Simulation summary

- Co/Cu(110) (single adatom, 1.5% biaxial compression): RPBE (remark: the same calculation in r2SCAN+rVV10 missed its lab check on metal adatoms) adsorption energy from the free atom (negative if bound) -2.978 eV
- isolated Co_ad on Pt(111) with a 1/4 ML S adlayer: r2SCAN+rVV10 (remark: this method missed its lab check on metal adatoms; the program warned about an electronic state; the added element's arrangement is assumed) adsorption energy from the free atom (negative if bound) -3.496 eV